We ran ωB97M-V/SMD//B3LYP-D4 on the intermediate in the aqueous oxidation of the Si-Si bond of SiH2F-SiH3 (a cluster model of silicon) by ClO⁻ (3 further explicit waters, etchant at 1 mol/L, multistep oxidation; at this point: adduct) and found that its Si-Si Wiberg bond order (bond to the leaving group) is 0.92, its IAO partial charge of the central Si is 0.90 e, its partial charge on the leaving silicon from intrinsic atomic orbital analysis is 0.32 e and its Si–O Wiberg index for the newly created bond is 0.44.

We ran ωB97M-V/SMD//B3LYP-D4 on the first intermediate in the aqueous cleavage of the Si-Si bond of SiF2-Si on an edge of a ten-atom cage cut from silicon and capped with H, as on a (100) face (a cluster model of silicon) by acid hydrolysis with H3O⁺ (3 further explicit waters, etchant at 1 mol/L, associative path; at this point: adduct) and found that its Si-Si Wiberg bond order (bond to the leaving group) is 0.93, its IAO partial charge of the central Si is 1.14 e, its partial charge on the leaving silicon from intrinsic atomic orbital analysis is -0.02 e and its Si–O Wiberg index for the newly created bond is 0.34.

When the intermediate in the aqueous cleavage of the Si-Si bond of Si(SiH3)2F-SiH3 (a cluster model of silicon) by OH⁻ with N(CH3)4⁺ (3 further explicit waters, etchant at 1 mol/L, its parts already together, associative path; at this point: adduct) is calculated with ωB97M-V/SMD//B3LYP-D4, the Si-Si Wiberg bond order (bond to the leaving group) is 0.95, the IAO partial charge of the central Si is 0.61 e, the partial charge on the leaving silicon from intrinsic atomic orbital analysis is 0.35 e and the Si–O Wiberg index for the newly created bond is 0.49.

We ran ωB97M-V/SMD//B3LYP-D4 on the first transition state in the aqueous oxidation of the Si-Si bond of Si(SiH3)(OH)2-SiH3 (a cluster model of silicon) by HO2⁻ (4 further explicit waters, etchant at 1 mol/L, multistep oxidation; at this point: Si-O forms) and found that its Si-Si Wiberg bond order (bond to the leaving group) is 0.91, its IAO partial charge of the central Si is 1.10 e, its partial charge on the leaving silicon from intrinsic atomic orbital analysis is 0.31 e and its Wiberg index of the developing Si···O bond is 0.22.

We ran ωB97M-V/SMD//B3LYP-D4 on the transition state in the aqueous oxidation of the Si-Si bond of SiF2-Si on an edge of a ten-atom cage cut from silicon and capped with H, as on a (100) face (a cluster model of silicon) by ClO⁻ (3 further explicit waters, etchant at 1 mol/L, one-step oxidation; at this point: 2 Si-O bonds form, Si-Si breaks and O-Cl breaks) and found that its Si-Si Wiberg bond order (bond to the leaving group) is 0.91, its IAO partial charge of the central Si is 1.23 e, its partial charge on the leaving silicon from intrinsic atomic orbital analysis is -0.03 e and its Wiberg index of the developing Si···O bond is 0.18.